Computed values

| Compound | Space group | Case | Functional | Magnetic moment [μB/atom] |
|---|---|---|---|---|
| Co5Cu3 | R-3m | +2.25% (0001) biaxial strain, out-of-plane dimension fixed | r²SCAN | 1.16 |